| formula | symmetry | system | method | result |
|---|---|---|---|---|
| MnP2FeO6 | R3 | -1.5% biaxial strain in the (0001) plane | PBE | cell volume per atom 15.3 Å3/atom |
| LiO₄Br | - | ultrathin sheet | PBEsol | mean in-plane stiffness (2D Young's modulus) 19.68 N/m |
| ReWS₄ | - | ultrathin sheet | LDA (VWN) | DOS within ~0.2 eV of EF 0.536 states/eV per atom |
| SiGe | Pmma | - | SCAN | cell volume per atom 21.3 Å3/atom |
| AlB₂P₂As | P3m1 | - | MACE-MPA-0 (machine-learned potential) | cell volume per atom 15.0 Å3/atom |
| Ta₃Hf₃C₄ | P3m1 | - | revPBE | DOS within ~0.2 eV of EF 0.467 states/eV per atom |
| CoFe₂ | Fmmm | +1.5% (010) biaxial strain | PBEsol | longest center-to-vertex distance in the Co coordination polyhedron 2.449 Å; lattice strain perpendicular to the (010) planes -1.115 % |
| boron nitride | - | ultrathin sheet, uniaxial strain of -2.4% parallel to the shortest primitive vector | LDA | elastic strain energy 14.84 meV per atom; uniaxial stress (tension positive) -7.179 N/m |